Computed values

the Wannier-Mott model (on r²SCAN's masses and permittivity) run on Al2Ge5O13 [P2/m] (remark: by the Wannier-Mott model) finished: computed exciton binding energy included in the optical gap = 0.30 eV
the Wannier-Mott model (on r²SCAN's masses and permittivity) run on GeSiS3 [P21/c] (remark: by the Wannier-Mott model) finished: computed exciton binding energy included in the optical gap = 0.15 eV